formula & symmetry & case & theory & remark & result \\
\hline
cotunnite-type SrH2 & Pnma & (001) surface, 18.0 Å film & optB88-vdW & - & ionization potential (IP) 4.6 eV \\
lithium iron arsenide (1 0 0) & P4/nmm & 5.7 Å thick film & PBEsol & - & net spin moment 0.5 μB/atom \\
BiInSb2Te6 & Cm & sheet, 1 layer & PET-OMAD-S (machine-learned potential) & doubtful: it includes the strain energy of another functional's geometry & ΔH$_f$ -0.2 eV atom⁻¹ \\
HfS$_4$Se$_2$Zr$_2$ & Cm & - & PET-OMat-S+D3(BJ) (machine-learned potential) & - & bulk modulus B$_0$ 37 GPa \\
C$_4$MoSi$_3$ & P3m1 & neutral V$_\text{Si}$ (site 3 of 3), 32-atom supercell & GFN1-xTB (tight binding) & - & electronic density of states near the Fermi level (within about 0.4 eV) 0.487 states/eV per atom \\
Al$_2$Pd & Fm$\bar{3}$m & - & r2SCAN & doubtful & electronic density of states near the Fermi level (within about 0.4 eV) 0.331 states/eV per atom \\
CoSiV (0 1 0) & Pnma & 5.3 Å thick film & PBEsol & - & vacuum work function 4.8 eV \\
Mo$_2$SeTe$_3$ & P3m1 & neutral V$_\text{Se}$, 24-atom supercell & rev-vdW-DF2 & - & calculated E$_{gap}$ (HOMO-LUMO) 0.000 eV \\